Computed values

Calculations on ZrTiCu [No. 65] with PBEsol yield a calculated density of 6.666 g/cm3, an average nearest-neighbor distance of 2.745 angstrom, a cell length a of 4.310 angstrom, a b-axis length of 10.90 angstrom, a c-axis lattice parameter of 4.299 angstrom and an average distance from the Zr site to its 12 nearest neighbors of 2.917 angstrom. With r2SCAN+D3(BJ), we obtain for Nb$_2$Se$_5$ [No. 59] a calculated density of 4.324 g/cm3, an average nearest-neighbor distance of 2.383 angstrom, a cell length a of 4.712 angstrom, a b-axis length of 15.23 angstrom, a c-axis lattice parameter of 6.216 angstrom and an average distance from the Nb site to its 5 nearest neighbors of 2.515 angstrom. Calculations on ZnTiP2O8 [C2/m, monoclinic] with r2SCAN yield a calculated density of 3.716 g/cm3, an average nearest-neighbor distance of 1.589 angstrom, a cell length a of 7.908 angstrom, a b-axis length of 5.248 angstrom, a c-axis lattice parameter of 6.545 angstrom and a β (conventional cell) of 94.15 deg. With rev-vdW-DF2, we obtain for Sb$_4$S$_2$Se$_3$Te [No. 6] a calculated density of 5.477 g/cm3, an average nearest-neighbor distance of 2.797 angstrom, a cell length a of 6.943 angstrom, a b-axis length of 4.042 angstrom, a c-axis lattice parameter of 9.893 angstrom and a β (conventional cell) of 90.86 deg. Calculations on Al$_3$Ga$_3$P$_2$As$_4$ [No. 156] with PBEsol yield a calculated density of 4.111 g/cm3, an average nearest-neighbor distance of 2.411 angstrom, a cell length a of 3.949 angstrom, a c-axis lattice parameter of 19.49 angstrom and an average distance from the Al site to its 4 nearest neighbors of 2.417 angstrom. With PBEsol, we obtain for LiGaC [No. 194] a calculated density of 4.059 g/cm3, an average nearest-neighbor distance of 2.193 angstrom, a cell length a of 3.378 angstrom, a c-axis lattice parameter of 7.341 angstrom and an average distance from the Ga site to its 3 nearest neighbors of 1.950 angstrom. With r2SCAN, we obtain for MnMoFe$_2$As$_4$ [No. 6] a calculated density of 7.517 g/cm3, an average nearest-neighbor distance of 2.443 angstrom, a cell length a of 5.783 angstrom, a b-axis length of 3.444 angstrom, a c-axis lattice parameter of 6.237 angstrom and a β (conventional cell) of 90.49 deg. With rev-vdW-DF2, we obtain for Pb$_4$Se$_3$Te [No. 99] a calculated density of 8.057 g/cm3, an average nearest-neighbor distance of 3.052 angstrom, a cell length a of 4.425 angstrom, a c-axis lattice parameter of 12.56 angstrom and an average distance from the Pb site to its 3 nearest neighbors of 3.102 angstrom. With r2SCAN, we obtain for In3AlSb4 [R-3m] a calculated density of 6.586 g/cm3, an average nearest-neighbor distance of 2.972 angstrom, a cell length a of 4.254 angstrom, a c-axis lattice parameter of 41.43 angstrom and an average distance from the Sb site to its 6 nearest neighbors of 3.004 angstrom. Calculations on TaZrCo$_4$Mo$_2$ [No. 115] with r2SCAN yield a calculated density of 10.65 g/cm3, an average nearest-neighbor distance of 2.587 angstrom, a cell length a of 4.250 angstrom, a c-axis lattice parameter of 6.042 angstrom and an average distance from the Zr site to its 8 nearest neighbors of 2.638 angstrom. Calculations on WRu$_3$FeSi$_5$ [No. 99] with r2SCAN yield a calculated density of 9.244 g/cm3, an average nearest-neighbor distance of 2.500 angstrom, a cell length a of 2.891 angstrom, a c-axis lattice parameter of 14.69 angstrom and an average distance from the Fe site to its 14 nearest neighbors of 2.617 angstrom. Calculations on MoCu$_4$ [No. 87] with r2SCAN yield a calculated density of 9.351 g/cm3, an average nearest-neighbor distance of 2.490 angstrom, a cell length a of 5.659 angstrom, a c-axis lattice parameter of 3.884 angstrom and an average distance from the Cu site to its 12 nearest neighbors of 2.602 angstrom. Calculations on CuPtAl12 [R-3] with r2SCAN yield a calculated density of 4.526 g/cm3, an average nearest-neighbor distance of 2.741 angstrom, a cell length a of 7.363 angstrom, a c-axis lattice parameter of 13.65 angstrom and an average distance from the Pt site to its 12 nearest neighbors of 2.773 angstrom. Calculations on CoAg$_7$ [No. 139] with PBEsol yield a calculated density of 10.58 g/cm3, an average nearest-neighbor distance of 2.824 angstrom, a cell length a of 5.662 angstrom, a c-axis lattice parameter of 7.968 angstrom and an average distance from the Co site to its 12 nearest neighbors of 2.827 angstrom. Calculations on InSbTe$_2$ [No. 12] (at a pressure of 4 GPa) with r2SCAN yield a calculated density of 6.896 g/cm3, an average nearest-neighbor distance of 3.086 angstrom, a minimum first-shell coordination distance d$_{min}$ of Te of 3.066 angstrom and a relative volume change of -21.67 %. With r2SCAN, we obtain for L12 YPt$_3$ a calculated density of 16.24 g/cm3, an average nearest-neighbor distance of 2.899 angstrom, a cell length a of 4.100 angstrom and an average distance from the Pt site to its 12 nearest neighbors of 2.899 angstrom. Measurements on it find a = 4.075 Å (ordered Cu3Au type). Calculations on TiNi$_3$ [No. 194] with r2SCAN yield a calculated density of 8.133 g/cm3, an average nearest-neighbor distance of 2.472 angstrom, a cell length a of 5.058 angstrom, a c-axis lattice parameter of 4.127 angstrom and an average distance from the Ti site to its 12 nearest neighbors of 2.542 angstrom. With r2SCAN, we obtain for Hg$_3$Ni$_4$Si [No. 123] (at a pressure of 9 GPa) (remark: doubtful) a calculated density of 13.33 g/cm3. Calculations on Be$_3$Zn$_4$S$_5$Se$_2$ [No. 160] with r2SCAN yield a calculated density of 3.959 g/cm3, an average nearest-neighbor distance of 2.227 angstrom, a cell length a of 3.709 angstrom, a c-axis lattice parameter of 64.07 angstrom and an average distance from the Be site to its 4 nearest neighbors of 2.228 angstrom. With r2SCAN+D3(BJ), we obtain for HfZrVTe6 [Cm] (spins alternating (110) planes) a calculated density of 6.872 g/cm3 and an average nearest-neighbor distance of 2.816 angstrom. With HSE06, we obtain for Mg2GaSbN4 [Pm] a calculated density of 4.775 g/cm3 and an average nearest-neighbor distance of 1.983 angstrom. With PBEsol, we obtain for GaGdO$_3$ [No. 63] a calculated density of 8.287 g/cm3, an average nearest-neighbor distance of 2.069 angstrom, a cell length a of 3.113 angstrom, a b-axis length of 9.833 angstrom, a c-axis lattice parameter of 7.199 angstrom and an average distance from the Gd site to its 6 nearest neighbors of 2.373 angstrom. Calculations on Fe$_2$Pd$_8$Co [No. 12] with r2SCAN yield a calculated density of 10.76 g/cm3, an average nearest-neighbor distance of 2.630 angstrom, a cell length a of 13.70 angstrom, a b-axis length of 3.910 angstrom, a c-axis lattice parameter of 6.134 angstrom and a β (conventional cell) of 106.3 deg. With HSE06, we obtain for BeCd$_6$S$_7$ [No. 160] a calculated density of 4.502 g/cm3, an average nearest-neighbor distance of 2.451 angstrom, a cell length a of 4.061 angstrom, a c-axis lattice parameter of 70.36 angstrom and an average distance from the Be site to its 4 nearest neighbors of 2.321 angstrom.